Calculated properties

HSE06 run on Na2ScGaS4 (I-4, tetragonal) finished: theoretical bandgap energy = 3.85 eV
DD-r2SCANH run on ordered Mg0.75Zn0.25O (C2/m, monoclinic) finished: theoretical min. direct gap = 7.314 eV
HSE06 run on Mo4Pt3Ag (Cmm2, orthorhombic) (remark: doubtful: it includes the strain energy of another functional's geometry) finished: E_f = -0.08 eV/atom
HSE06 run on Cu2MgSiTe4 (I-4, tetragonal) finished: E_f = -0.40 eV/atom
r²SCAN run on Ag2HgSnSeS3 (Cm, monoclinic) finished: highest phonon frequency at q = 0 for the cell used in the calculation = 329.7 cm-1, Ag2HgSnS4–Ag2HgSnSe4 mixing energy (I-42m endmembers as reference) = 0.830 meV/atom
r²SCAN run on MgHf2O5 (Cmcm, orthorhombic) finished: theoretical density = 7.233 g/cm³, average nearest-neighbour interatomic distance = 2.015 Å, lattice parameter along the a axis = 3.953 Å, length of lattice vector b = 10.30 Å, lattice parameter c = 10.41 Å, Hf–neighbour distance averaged over the 6 closest atoms = 2.091 Å
r²SCAN run on SnHfO3 (R3m, rhombohedral), (0001) biaxial strain, ε = -4.5% finished: strain perpendicular to the (0001) plane = 4.685 %
r²SCAN run on MnFe (P-6m2, hexagonal) finished: single-crystal elastic constant C13 = 172.6 GPa, single-crystal elastic constant C33 = 621.9 GPa, single-crystal elastic constant C44 = 174.7 GPa, Voigt-Reuss-Hill Poisson ratio ν_VRH = 0.271, speed of sound (longitudinal, polycrystalline) = 7.745 km s⁻¹, vt (polycrystal) = 4.342 km s⁻¹
PBEsol run on Sn6SeTe5 (C2/m, monoclinic), using the Pb6SeTe5 cell parameters finished: average nearest-neighbour interatomic distance = 3.136 Å, mean distance d_avg of the 6 nearest atoms from the Sn site = 3.195 Å
HSE06 run on Ba3SrHf2S8 (C2) finished: volume = 30.5 Å^3/atom
PBEsol run on Mg4NbBiN6 (Cm) finished: me* = 0.46 m0
HSE06 run on Ca2SrBr6 (P-62m, hexagonal) finished: theoretical min. direct gap = 5.029 eV